Simulation summary

N on O's site near the interface of SiO2 on the polar faces of GaN (0.7 Å into the amorphous SiO2 from interface 1, the Ga face, (0001), of GaN against SiO2, at a site bonded to 2 Ga + 1 Si) was studied in hybrid DFT (HSE06) (remark: one site in one model; this method missed its lab check), where its E(0/-1) − E_V, with E_V of amorphous SiO2 equals 2.98 eV and its CTL (0/-1) depth below the a-SiO2 CBM equals 4.49 eV.